RPBE run on (010) GaMn5 surface (Cmmm) (remark: relaxed again to a c axis 7% shorter than its try's) finished: E_ads(O) from RPBE = -1.37 eV, E_ads(C) from RPBE = 0.48 eV, ΔE_C* − ΔE_O* (RPBE) = 1.85 eV
RPBE run on (001) Co6Fe5Si surface (Immm) finished: E_ads(O) from RPBE = -0.418 eV
RPBE run on (111) Al2CoFe surface (P4/mmm), slab: large finished: E_ads(O) from RPBE = -0.76 eV
RPBE run on (010) BNbPd surface (Cmcm) finished: E_ads(O) from RPBE = 0.074 eV
RPBE run on (001) SSiTh surface (I4/mmm), slab: large finished: E_ads(O) from RPBE = 1.286 eV
RPBE run on (11-20) iridium(VI) oxide surface (R-3c) (remark: relaxed again to a volume 8% larger than its try's) finished: E_ads(O) from RPBE = 3.01 eV, adsorption energy of OH calculated with the RPBE functional = 1.30 eV, RPBE adsorption energy difference ΔE_O − ΔE_OH = 1.71 eV
RPBE run on La3Ir3O11 (Pn-3), (110) surface finished: E_ads(O) from RPBE = 1.07 eV, E_ads(Cl) from RPBE = -1.16 eV, ΔE_O* − ΔE_Cl* (RPBE) = 2.24 eV
RPBE run on (113) LaNi5P3 surface (Cmcm), slab: large finished: E_ads(O) from RPBE = -0.64 eV